Simulation summary

La5InSe8 (space group I-4)
functional: r2SCAN+rVV10
shear modulus μ: 30.0 GPa
Young's modulus of elasticity: 77.6 GPa
transverse contraction ratio: 0.29
ρ: 6.33 g cm⁻³
bulk modulus −V(∂P/∂V): 62.3 GPa
universal elastic anisotropy (AU): 0.55

AgScSi2O6 (space group C2/c)
functional: r2SCAN with spin–orbit coupling
band gap Eg including spin-orbit coupling (r2SCAN): 3.44 eV